Relaxed structures from a DFT study of an ordered alloy with Ir on 1 of 16 Ru sites in Ru (P63/mmc); neutral Ru15Ir cell of symmetry P-6m2, in tension along [0001]

They can include metastable forms, forms that only their symmetry keeps from distorting, and reference structures, such as a clean host or a free molecule. Many lattices were held, and may come from another functional.

The crystal with its guest (Ru15Ir), relaxed in r2SCAN with the lattice free:
{"group": "P-6m2", "cell": {"a": 5.411, "c": 8.537}, "sites": [["Ir", "1e", "2/3", "1/3", 0], ["Ru", "1f", "2/3", "1/3", 0.5], ["Ru", "2h", "1/3", "2/3", 0.2508], ["Ru", "3j", 0.1666, 0.3331, 0], ["Ru", "3k", 0.1665, 0.3329, 0.5], ["Ru", "6n", 0.3324, 0.1662, 0.2512]]}

The crystal with its guest (Ru15Ir), relaxed in r2SCAN with its tensile strain held at 1% and its other strains free:
{"group": "P-6m2", "cell": {"a": 5.398, "c": 8.622}, "sites": [["Ir", "1a", 0, 0, 0], ["Ru", "1b", 0, 0, 0.5], ["Ru", "2i", "2/3", "1/3", 0.2509], ["Ru", "3j", 0.0002, 0.5001, 0], ["Ru", "3k", 0.0004, 0.5002, 0.5], ["Ru", "6n", 0.1671, 0.3342, 0.2512]]}

The crystal with its guest (Ru15Ir), relaxed in r2SCAN with its tensile strain held at 2.5% and its other strains free:
{"group": "P-6m2", "cell": {"a": 5.381, "c": 8.75}, "sites": [["Ir", "1e", "2/3", "1/3", 0], ["Ru", "1f", "2/3", "1/3", 0.5], ["Ru", "2h", "1/3", "2/3", 0.2512], ["Ru", "3j", 0.1666, 0.3333, 0], ["Ru", "3k", 0.1665, 0.333, 0.5], ["Ru", "6n", 0.3327, 0.1663, 0.2513]]}

The crystal with its guest (Ru15Ir), relaxed in r2SCAN with its tensile strain held at 5% and its other strains free:
{"group": "P-6m2", "cell": {"a": 5.358, "c": 8.963}, "sites": [["Ir", "1a", 0, 0, 0], ["Ru", "1b", 0, 0, 0.5], ["Ru", "2i", "2/3", "1/3", 0.2518], ["Ru", "3j", 0.5001, 0.0001, 0], ["Ru", "3k", 0.0004, 0.5002, 0.5], ["Ru", "6n", 0.1668, 0.3337, 0.2514]]}

The crystal with its guest (Ru15Ir), relaxed in r2SCAN with its tensile strain held at 7.5% and its other strains free:
{"group": "P-6m2", "cell": {"a": 5.339, "c": 9.177}, "sites": [["Ir", "1a", 0, 0, 0], ["Ru", "1b", 0, 0, 0.5], ["Ru", "2i", "2/3", "1/3", 0.2524], ["Ru", "3j", 0.5, 0.0001, 0], ["Ru", "3k", 0.0004, 0.5002, 0.5], ["Ru", "6n", 0.1668, 0.3337, 0.2514]]}

The crystal with its guest (Ru15Ir), relaxed in r2SCAN with its tensile strain held at 10% and its other strains free:
{"group": "P-6m2", "cell": {"a": 5.321, "c": 9.39}, "sites": [["Ir", "1a", 0, 0, 0], ["Ru", "1b", 0, 0, 0.5], ["Ru", "2i", "2/3", "1/3", 0.254], ["Ru", "3j", 0.5, 0, 0], ["Ru", "3k", 0.0007, 0.5003, 0.5], ["Ru", "6n", 0.1669, 0.3337, 0.2512]]}

The crystal with its guest (Ru15Ir), relaxed in r2SCAN with its tensile strain held at 12.5% and its other strains free:
{"group": "P-6m2", "cell": {"a": 5.298, "c": 9.604}, "sites": [["Ir", "1e", "2/3", "1/3", 0], ["Ru", "1f", "2/3", "1/3", 0.5], ["Ru", "2h", "1/3", "2/3", 0.2769], ["Ru", "3j", 0.1676, 0.3351, 0], ["Ru", "3k", 0.164, 0.328, 0.5], ["Ru", "6n", 0.3335, 0.1667, 0.2434]]}

The crystal with its guest (Ru15Ir), relaxed in r2SCAN with its tensile strain held at 8.75% and its other strains free:
{"group": "P-6m2", "cell": {"a": 5.329, "c": 9.284}, "sites": [["Ir", "1a", 0, 0, 0], ["Ru", "1b", 0, 0, 0.5], ["Ru", "2i", "2/3", "1/3", 0.2535], ["Ru", "3j", 0.5001, 0.0002, 0], ["Ru", "3k", 0.0006, 0.5003, 0.5], ["Ru", "6n", 0.1668, 0.3336, 0.2513]]}

The crystal with its guest (Ru15Ir), relaxed in r2SCAN with its tensile strain held at 15% and its other strains free:
{"group": "P-6m2", "cell": {"a": 5.267, "c": 9.817}, "sites": [["Ir", "1a", 0, 0, 0], ["Ru", "1b", 0, 0, 0.5], ["Ru", "2i", "2/3", "1/3", 0.2829], ["Ru", "3j", 0.5013, 0.0027, 0], ["Ru", "3k", 0.0056, 0.5028, 0.5], ["Ru", "6n", 0.1658, 0.3317, 0.2369]]}

The crystal with its guest (Ru15Ir), relaxed in r2SCAN with its tensile strain held at 11% and its other strains free:
{"group": "P-6m2", "cell": {"a": 5.31, "c": 9.476}, "sites": [["Ir", "1a", 0, 0, 0], ["Ru", "1b", 0, 0, 0.5], ["Ru", "2i", "2/3", "1/3", 0.2685], ["Ru", "3j", 0.5009, 0.0018, 0], ["Ru", "3k", 0.0035, 0.5017, 0.5], ["Ru", "6n", 0.1667, 0.3335, 0.2467]]}

The crystal with its guest (Ru15Ir), relaxed in PBEsol with the lattice free:
{"group": "P-6m2", "cell": {"a": 5.386, "c": 8.51}, "sites": [["Ir", "1a", 0, 0, 0], ["Ru", "1b", 0, 0, 0.5], ["Ru", "2i", "2/3", "1/3", 0.2508], ["Ru", "3j", 0.0002, 0.5001, 0], ["Ru", "3k", 0.0003, 0.5002, 0.5], ["Ru", "6n", 0.1671, 0.3343, 0.2511]]}

The crystal with its guest (Ru15Ir), relaxed in PBEsol with its tensile strain held at 1% and its other strains free:
{"group": "P-6m2", "cell": {"a": 5.374, "c": 8.595}, "sites": [["Ir", "1a", 0, 0, 0], ["Ru", "1b", 0, 0, 0.5], ["Ru", "2i", "2/3", "1/3", 0.2509], ["Ru", "3j", 0.0001, 0.5, 0], ["Ru", "3k", 0.0003, 0.5001, 0.5], ["Ru", "6n", 0.1671, 0.3342, 0.2512]]}

The crystal with its guest (Ru15Ir), relaxed in PBEsol with its tensile strain held at 2.5% and its other strains free:
{"group": "P-6m2", "cell": {"a": 5.358, "c": 8.722}, "sites": [["Ir", "1e", "2/3", "1/3", 0], ["Ru", "1f", "2/3", "1/3", 0.5], ["Ru", "2h", "1/3", "2/3", 0.2511], ["Ru", "3j", 0.1667, 0.3333, 0], ["Ru", "3k", 0.1665, 0.3331, 0.5], ["Ru", "6n", 0.3327, 0.1663, 0.2512]]}

The crystal with its guest (Ru15Ir), relaxed in PBEsol with its tensile strain held at 5% and its other strains free:
{"group": "P-6m2", "cell": {"a": 5.335, "c": 8.935}, "sites": [["Ir", "1e", "2/3", "1/3", 0], ["Ru", "1f", "2/3", "1/3", 0.5], ["Ru", "2h", "1/3", "2/3", 0.2517], ["Ru", "3j", 0.1667, 0.3335, 0], ["Ru", "3k", 0.1665, 0.333, 0.5], ["Ru", "6n", 0.333, 0.1665, 0.2513]]}

The crystal with its guest (Ru15Ir), relaxed in PBEsol with its tensile strain held at 7.5% and its other strains free:
{"group": "P-6m2", "cell": {"a": 5.317, "c": 9.148}, "sites": [["Ir", "1a", 0, 0, 0], ["Ru", "1b", 0, 0, 0.5], ["Ru", "2i", "2/3", "1/3", 0.2522], ["Ru", "3j", 0.5, 0.0001, 0], ["Ru", "3k", 0.0003, 0.5002, 0.5], ["Ru", "6n", 0.1668, 0.3336, 0.2513]]}

The crystal with its guest (Ru15Ir), relaxed in PBEsol with its tensile strain held at 10% and its other strains free:
{"group": "P-6m2", "cell": {"a": 5.298, "c": 9.361}, "sites": [["Ir", "1a", 0, 0, 0], ["Ru", "1b", 0, 0, 0.5], ["Ru", "2i", "2/3", "1/3", 0.2532], ["Ru", "3j", 0.5, 0.0001, 0], ["Ru", "3k", 0.0005, 0.5002, 0.5], ["Ru", "6n", 0.1668, 0.3337, 0.2512]]}

The crystal with its guest (Ru15Ir), relaxed in PBEsol with its tensile strain held at 10.63% and its other strains free:
{"group": "P-6m2", "cell": {"a": 5.292, "c": 9.414}, "sites": [["Ir", "1a", 0, 0, 0], ["Ru", "1b", 0, 0, 0.5], ["Ru", "2i", "2/3", "1/3", 0.2542], ["Ru", "3j", 0.5001, 0.0003, 0], ["Ru", "3k", 0.0006, 0.5003, 0.5], ["Ru", "6n", 0.1668, 0.3336, 0.2511]]}

The crystal with its guest (Ru15Ir), relaxed in PBEsol with its tensile strain held at 15% and its other strains free:
{"group": "P-6m2", "cell": {"a": 5.247, "c": 9.786}, "sites": [["Ir", "1a", 0, 0, 0], ["Ru", "1b", 0, 0, 0.5], ["Ru", "2i", "2/3", "1/3", 0.281], ["Ru", "3j", 0.5004, 0.0009, 0], ["Ru", "3k", 0.0049, 0.5024, 0.5], ["Ru", "6n", 0.1662, 0.3324, 0.2387]]}

The crystal with its guest (Ru15Ir), relaxed in PBEsol with its tensile strain held at 10.32% and its other strains free:
{"group": "P-6m2", "cell": {"a": 5.295, "c": 9.388}, "sites": [["Ir", "1e", "2/3", "1/3", 0], ["Ru", "1f", "2/3", "1/3", 0.5], ["Ru", "2h", "1/3", "2/3", 0.2539], ["Ru", "3j", 0.1668, 0.3336, 0], ["Ru", "3k", 0.1664, 0.3328, 0.5], ["Ru", "6n", 0.333, 0.1665, 0.2511]]}

The crystal with its guest (Ru15Ir), relaxed in PBEsol with its tensile strain held at 10.94% and its other strains free:
{"group": "P-6m2", "cell": {"a": 5.287, "c": 9.441}, "sites": [["Ir", "1a", 0, 0, 0], ["Ru", "1b", 0, 0, 0.5], ["Ru", "2i", "2/3", "1/3", 0.267], ["Ru", "3j", 0.5006, 0.0012, 0], ["Ru", "3k", 0.0031, 0.5016, 0.5], ["Ru", "6n", 0.1667, 0.3334, 0.2465]]}

The crystal with its guest (Ru15Ir), relaxed in PBEsol with its tensile strain held at 12.5% and its other strains free:
{"group": "P-6m2", "cell": {"a": 5.272, "c": 9.573}, "sites": [["Ir", "1a", 0, 0, 0], ["Ru", "1b", 0, 0, 0.5], ["Ru", "2i", "2/3", "1/3", 0.2735], ["Ru", "3j", 0.5009, 0.0017, 0], ["Ru", "3k", 0.0036, 0.5018, 0.5], ["Ru", "6n", 0.1665, 0.333, 0.2437]]}

The crystal with its guest (Ru15Ir), relaxed in PBEsol with its tensile strain held at 11.25% and its other strains free:
{"group": "P-6m2", "cell": {"a": 5.285, "c": 9.467}, "sites": [["Ir", "1a", 0, 0, 0], ["Ru", "1b", 0, 0, 0.5], ["Ru", "2i", "2/3", "1/3", 0.2672], ["Ru", "3j", 0.5007, 0.0014, 0], ["Ru", "3k", 0.0028, 0.5014, 0.5], ["Ru", "6n", 0.1668, 0.3335, 0.2469]]}

The crystal with its guest (Ru15Ir), relaxed in PBEsol with its tensile strain held at 11.8% and its other strains free:
{"group": "P-6m2", "cell": {"a": 5.28, "c": 9.514}, "sites": [["Ir", "1a", 0, 0, 0], ["Ru", "1b", 0, 0, 0.5], ["Ru", "2i", "2/3", "1/3", 0.2701], ["Ru", "3j", 0.5008, 0.0015, 0], ["Ru", "3k", 0.0032, 0.5016, 0.5], ["Ru", "6n", 0.1667, 0.3334, 0.2458]]}

The crystal with its guest (Ru15Ir), relaxed in PBEsol with its tensile strain held at 11.52% and its other strains free:
{"group": "P-6m2", "cell": {"a": 5.283, "c": 9.49}, "sites": [["Ir", "1a", 0, 0, 0], ["Ru", "1b", 0, 0, 0.5], ["Ru", "2i", "2/3", "1/3", 0.2686], ["Ru", "3j", 0.5007, 0.0014, 0], ["Ru", "3k", 0.003, 0.5015, 0.5], ["Ru", "6n", 0.1667, 0.3335, 0.2465]]}

The crystal with its guest (Ru15Ir), relaxed in RPBE with the lattice free:
{"group": "P-6m2", "cell": {"a": 5.472, "c": 8.637}, "sites": [["Ir", "1e", "2/3", "1/3", 0], ["Ru", "1f", "2/3", "1/3", 0.5], ["Ru", "2h", "1/3", "2/3", 0.2509], ["Ru", "3j", 0.1666, 0.3332, 0], ["Ru", "3k", 0.1665, 0.3329, 0.5], ["Ru", "6n", 0.3324, 0.1662, 0.2511]]}

The crystal with its guest (Ru15Ir), relaxed in RPBE with its tensile strain held at 1% and its other strains free:
{"group": "P-6m2", "cell": {"a": 5.46, "c": 8.723}, "sites": [["Ir", "1a", 0, 0, 0], ["Ru", "1b", 0, 0, 0.5], ["Ru", "2i", "2/3", "1/3", 0.251], ["Ru", "3j", 0.0001, 0.5, 0], ["Ru", "3k", 0.0004, 0.5002, 0.5], ["Ru", "6n", 0.1671, 0.3342, 0.2511]]}

The crystal with its guest (Ru15Ir), relaxed in RPBE with its tensile strain held at 2.5% and its other strains free:
{"group": "P-6m2", "cell": {"a": 5.444, "c": 8.853}, "sites": [["Ir", "1a", 0, 0, 0], ["Ru", "1b", 0, 0, 0.5], ["Ru", "2i", "2/3", "1/3", 0.2512], ["Ru", "3j", 0, 0.5, 0], ["Ru", "3k", 0.0004, 0.5002, 0.5], ["Ru", "6n", 0.167, 0.334, 0.2512]]}

The crystal with its guest (Ru15Ir), relaxed in RPBE with its tensile strain held at 5% and its other strains free:
{"group": "P-6m2", "cell": {"a": 5.421, "c": 9.069}, "sites": [["Ir", "1e", "2/3", "1/3", 0], ["Ru", "1f", "2/3", "1/3", 0.5], ["Ru", "2h", "1/3", "2/3", 0.2517], ["Ru", "3j", 0.1667, 0.3334, 0], ["Ru", "3k", 0.1665, 0.333, 0.5], ["Ru", "6n", 0.3329, 0.1664, 0.2513]]}

The crystal with its guest (Ru15Ir), relaxed in RPBE with its tensile strain held at 7.5% and its other strains free:
{"group": "P-6m2", "cell": {"a": 5.402, "c": 9.285}, "sites": [["Ir", "1a", 0, 0, 0], ["Ru", "1b", 0, 0, 0.5], ["Ru", "2i", "2/3", "1/3", 0.2525], ["Ru", "3j", 0.5001, 0.0001, 0], ["Ru", "3k", 0.0004, 0.5002, 0.5], ["Ru", "6n", 0.1668, 0.3336, 0.2514]]}

The crystal with its guest (Ru15Ir), relaxed in RPBE with its tensile strain held at 10% and its other strains free:
{"group": "P-6m2", "cell": {"a": 5.384, "c": 9.501}, "sites": [["Ir", "1a", 0, 0, 0], ["Ru", "1b", 0, 0, 0.5], ["Ru", "2i", "2/3", "1/3", 0.2541], ["Ru", "3j", 0.5001, 0.0002, 0], ["Ru", "3k", 0.0007, 0.5004, 0.5], ["Ru", "6n", 0.1668, 0.3336, 0.2511]]}

The crystal with its guest (Ru15Ir), relaxed in RPBE with its tensile strain held at 12.5% and its other strains free:
{"group": "P-6m2", "cell": {"a": 5.361, "c": 9.717}, "sites": [["Ir", "1a", 0, 0, 0], ["Ru", "1b", 0, 0, 0.5], ["Ru", "2i", "2/3", "1/3", 0.2759], ["Ru", "3j", 0.5009, 0.0017, 0], ["Ru", "3k", 0.0045, 0.5023, 0.5], ["Ru", "6n", 0.1664, 0.3329, 0.2441]]}

The crystal with its guest (Ru15Ir), relaxed in RPBE with its tensile strain held at 15% and its other strains free:
{"group": "P-6m2", "cell": {"a": 5.332, "c": 9.932}, "sites": [["Ir", "1a", 0, 0, 0], ["Ru", "1b", 0, 0, 0.5], ["Ru", "2i", "2/3", "1/3", 0.2818], ["Ru", "3j", 0.5012, 0.0024, 0], ["Ru", "3k", 0.0046, 0.5023, 0.5], ["Ru", "6n", 0.1658, 0.3316, 0.2371]]}

The crystal with its guest (Ru15Ir), relaxed in RPBE with its tensile strain held at 8.75% and its other strains free:
{"group": "P-6m2", "cell": {"a": 5.392, "c": 9.393}, "sites": [["Ir", "1a", 0, 0, 0], ["Ru", "1b", 0, 0, 0.5], ["Ru", "2i", "2/3", "1/3", 0.2535], ["Ru", "3j", 0.5001, 0.0002, 0], ["Ru", "3k", 0.0006, 0.5003, 0.5], ["Ru", "6n", 0.1668, 0.3336, 0.2512]]}

The crystal with its guest (Ru15Ir), relaxed in RPBE with its tensile strain held at 10.45% and its other strains free:
{"group": "P-6m2", "cell": {"a": 5.377, "c": 9.539}, "sites": [["Ir", "1e", "2/3", "1/3", 0], ["Ru", "1f", "2/3", "1/3", 0.5], ["Ru", "2h", "1/3", "2/3", 0.2659], ["Ru", "3j", 0.1675, 0.3351, 0], ["Ru", "3k", 0.1654, 0.3307, 0.5], ["Ru", "6n", 0.3329, 0.1665, 0.2484]]}

The crystal with its guest (Ru15Ir), relaxed in RPBE with its tensile strain held at 11.15% and its other strains free:
{"group": "P-6m2", "cell": {"a": 5.373, "c": 9.6}, "sites": [["Ir", "1e", "2/3", "1/3", 0], ["Ru", "1f", "2/3", "1/3", 0.5], ["Ru", "2h", "1/3", "2/3", 0.2688], ["Ru", "3j", 0.1674, 0.3348, 0], ["Ru", "3k", 0.1651, 0.3302, 0.5], ["Ru", "6n", 0.3334, 0.1667, 0.2464]]}
